Formula, System, Theory, Remark, Result
reaction Ni(tmeda)Cl2* + AlH2* → Ni(tmeda)Cl* + AlH2Cl* on Al-terminated NiAl(100), tmeda: tetramethylethylenediamine, harmonic transition-state theory on rev-vdW-DF2, "this method missed its lab check on barriers; the barrier may be too low, as DFT didn't follow the whole path; the barrier may be far too high, as the path may not begin at the reactant's lowest pose", "log10 of the forward rate constant in s⁻¹ (200 °C, per site at unit coverages) 4.8; log10 of the forward rate constant in s⁻¹ (300 °C, per site at unit coverages) 6.4; log10 of the forward rate constant in s⁻¹ (400 °C, per site at unit coverages) 7.5; log10 of the backward rate constant in s⁻¹ (300 °C, per site at unit coverages) 5.5"
reaction dmap* → CH3N(CH3)CH2C(CH3)O* + H* on Al/Cu-terminated η2-CuAl(001) (axes b < c < a), dmap: 1-dimethylamino-2-propoxide, harmonic transition-state theory on optB88-vdW//rev-vdW-DF2, the same calculation in rev-vdW-DF2 missed its lab check on barriers, "log10 of the forward rate constant in s⁻¹ (200 °C) -2.3; log10 of the forward rate constant in s⁻¹ (300 °C) 0.4; log10 of the forward rate constant in s⁻¹ (400 °C) 2.3; log10 of the backward rate constant in s⁻¹ (300 °C, per site at unit coverages) 1.1"